DFT results

Calculations on orthorhombic BaTe3Zr (Pnma) with G0W0@r²SCAN, before the exciton yield a calculated band gap by G0W0, before the exciton of 0.17 eV. With G0W0@r²SCAN, before the exciton, we obtain for CuBS2 (I-42d) a calculated band gap by G0W0, before the exciton of 2.56 eV.